DFT results

Task: estimate the DFT (LDA) result for AuAgCl6 (P312).
Answer: formation enthalpy -0.41 eV/atom

Q: What does optB88-vdW give for Ag2CdHfS2Te2 (Fmm2) (remark: doubtful: it includes the strain energy of another functional's geometry)?
A: The formation enthalpy is -0.55 eV/atom.

Task: estimate the DFT (LDA) result for BaAu2Cu3 (P6/mmm).
Answer: formation enthalpy -0.22 eV/atom

Task: estimate the DFT (LDA) result for InAlSe2 (Cc) (remark: doubtful: it includes the strain energy of another functional's geometry).
Answer: formation enthalpy -0.64 eV/atom

Q: What does DFT (r2SCAN) give for SrTi2N3 (Immm)?
A: The formation enthalpy is -1.68 eV/atom.

Q: What does WC give for Sr2RuAgSi2 (P-4m2) (remark: doubtful: it includes the strain energy of another functional's geometry)?
A: The formation enthalpy is -0.33 eV/atom.

Q: What does DFT-PBEsol give for Mg3Rh2Ir (Cmmm)?
A: The formation enthalpy is -0.31 eV/atom.

Q: What does AM05 give for Ba2AuAl7 (P-4m2) (remark: doubtful: it includes the strain energy of another functional's geometry)?
A: The formation enthalpy is -0.28 eV/atom.

Q: What does DFT (r2SCAN) give for Al3BiSb2O6 (C2/m)?
A: The formation enthalpy is -2.05 eV/atom.

Q: What does DFT (LDA) give for AgCuF6 (P312)?
A: The formation enthalpy is -1.29 eV/atom.

Q: What does hybrid DFT (HSE06) give for ZrHf3CN3 (Amm2) (remark: doubtful: it includes the strain energy of another functional's geometry)?
A: The formation enthalpy is -1.65 eV/atom.

Q: What does hybrid DFT (HSE06) give for CaLaAu2As2 (P-3m1)?
A: The formation enthalpy is -1.02 eV/atom.

Q: What does DFT-PBEsol give for LaAuO2 (R-3m)?
A: The formation enthalpy is -2.19 eV/atom.

Q: What does DFT (r2SCAN) give for ZrTiFeAl3 (R3m) (remark: doubtful)?
A: The formation enthalpy is -0.44 eV/atom.

Q: What does r2SCAN+D3(BJ)-ATM give for Cs2CaTe2 (Ibam)?
A: The formation enthalpy is -1.50 eV/atom.

Task: estimate the rev-vdW-DF2 result for MgHgTe2 (P3m1).
Answer: formation enthalpy -0.45 eV/atom

Task: estimate the SOGGA result for PdPt2TeS4Se (P1) (remark: doubtful: it includes the strain energy of another functional's geometry).
Answer: formation enthalpy -0.35 eV/atom

Q: What does MACE-MPA-0 (machine-learned potential) give for P2O2Te (I4/mmm)?
A: The formation enthalpy is -0.22 eV/atom.

Task: estimate the hybrid DFT (HSE06) result for Ca3AsBrCl2 (P4/mmm).
Answer: formation enthalpy -2.09 eV/atom

Task: estimate the PET-MAD-S 1.6 (machine-learned potential) result for Al2Ga2N2AsSb (Pmm2).
Answer: formation enthalpy -0.35 eV/atom

Q: What does hybrid DFT (HSE06) give for CaPdAuP2 (I-4m2)?
A: The formation enthalpy is -0.70 eV/atom.

Task: estimate the rVV10 result for FeCo2PdN (P4/mmm).
Answer: formation enthalpy -0.04 eV/atom

Q: What does PET-OMat-S (machine-learned potential) give for PbSiGe2 (Pmm2)?
A: The formation enthalpy is 0.24 eV/atom.

Task: estimate the DFT (r2SCAN) result for Rh2PtGa (P4/mmm).
Answer: formation enthalpy -0.36 eV/atom